Simulation summary

At the r2SCAN level, the Cs$_\text{Ba}$ defect in tetragonal barium iridium gallium nitride (Ba$_{2}$IrGaN) (P4/mmm) (on 1 of 12 sublattice sites) shows an electronic density of states near the Fermi level (within about 0.4 eV) of 0.583 states/eV per atom.
At the HSE06 level, Pd6AgGa2 (Fmmm) shows an electronic density of states near the Fermi level (within about 0.4 eV) of 0.262 states/eV per atom.
At the PBEsol level, the In$_\text{Si}$ defect in orthorhombic Ta$_{5}$B$_{2}$Si (Fmmm) (on 1 of 4 sublattice sites) shows an electronic density of states near the Fermi level (within about 0.4 eV) of 0.377 states/eV per atom.
According to PBEsol, a neutral In vacancy (13-fold site) in Pd5In6 (C2/m) (33-atom cell) has an electronic density of states near the Fermi level (within about 0.4 eV) of 0.375 states/eV per atom.
At the N12 level, the B$_\text{O}$ defect (site 1 of 2) in rhombohedral strontium nickel oxide (SrNi$_{4}$O$_{8}$) (R$\bar{3}$m) (on 1 of 16 sublattice sites) (remark: doubtful) shows an electronic density of states near the Fermi level (within about 0.4 eV) of 0.441 states/eV per atom, a spin polarization around the Fermi energy of 51.92 %, a total magnetization of the cell of 4.995 Bohr magnetons and a largest single-site spin moment (m$_{max}$) of 1.091 Bohr magnetons.
At the PBEsol level, the neutral B$_\text{i}$ defect in tetragonal Mo$_{7}$Ag intermetallic (P4/mmm) (32 atoms per supercell) shows an electronic density of states near the Fermi level (within about 0.4 eV) of 0.790 states/eV per atom.
At the r2SCAN+rVV10 level, monoclinic titanium molybdenum selenide (TiMoSe$_{4}$) (C2/m) shows an electronic density of states near the Fermi level (within about 0.4 eV) of 0.552 states/eV per atom.
At the HSE06 level, the As$_\text{Ge}$ defect (site 2 of 3) in trigonal iridium germanide (IrGe$_{4}$) (P3$_{1}$21) (on 1 of 24 sublattice sites) shows an electronic density of states near the Fermi level (within about 0.4 eV) of 0.154 states/eV per atom.